DFT results

| Compound | Space group | Case | Method | Remark | Result |
|---|---|---|---|---|---|
| La₆Cu₅GaAl₁₈ | P4mm | - | r²SCAN | - | heat of formation -0.51 eV/atom |
| NiSi₃ | Cmce | - | r²SCAN | - | net magnetic moment μ 0.00 μB/atom |
| PdAuIn₂ | Fm3̄m | - | r2SCAN+rVV10 | - | bulk modulus K 120 GPa |
| FeScAlCrTe₆ | P3̄1c | - | r2SCAN+rVV10 | - | maximum atomic magnetic moment μ_max 3.45 μB; μ0M 0.00 T; absolute spin polarisation at the Fermi level 0.00 %; FM stabilisation energy against the most favourable competing order -34 meV per magnetic atom |
| Nb₂VS₉(001) surface | P2₁/m | - | r2SCAN+D4 | - | γ_surf 0.14 J/m2 |
| ScVSi₄ | Amm2 | - | r²SCAN | - | net magnetic moment μ 0.00 μB/atom |
| Re₄Os₅B | P6̄m2 | - | the RPA on the bulk modulus (on r2SCAN's orbitals) | - | B0 (RPA) 391 GPa |
| DyNiPtO₄ | C2 | - | r2SCAN+U | - | mean atomic volume 11.2 A^3/atom |
| BaCoInO₄ | C2/c | - | r2SCAN+U | - | theoretical density 6.26 g/cm3 |
| La₂TiVO₆(111̄) surface | C2/m | - | r²SCAN | perhaps lowered by a distortion | γ_surf 1.38 J/m2 |
| Ca2HfRuO6 | Cc | - | r²SCAN | - | bulk modulus K 178 GPa |
| Ba2MnO4 | I4/mmm | - | r2SCAN+U | - | shear modulus μ 57 GPa; Young modulus 145 GPa |
| Na₂OsF₇ | P2₁/c | - | r²SCAN | - | theoretical electronic band gap 2.26 eV |
| LiCr4AlC2 | Pmma | double counting: fixed, bands: pbesol, kelvin: 600 | PBEsol+DMFT at 600 K with a fixed double counting, paramagnetic | - | energy gap from paramagnetic DMFT 0.0 eV; DMFT mass enhancement 1.56; Sommerfeld constant per formula unit calculated within DMFT 33.9 mJ/(mol K²); largest long-lived local moment along one axis in paramagnetic DMFT 0.64 μB; largest DMFT instantaneous on-site magnetic moment (z component) 2.12 μB |
| YMo₄N₅ | Pmma | - | r²SCAN | - | mean atomic volume 12.1 A^3/atom |
| KSr₅Ti₄TaVN₁₂ | P4mm | - | r²SCAN | - | theoretical density 5.05 g/cm3; energy above the lowest-energy combination of other phases 39 meV per atom; energy of cohesion 5.56 eV/atom; density of states at the Fermi level 0.08 per eV per atom |